Computed values

When Zr2MoAu (No. 123) is calculated with r²SCAN, the formation energy per atom is -0.4 eV/atom.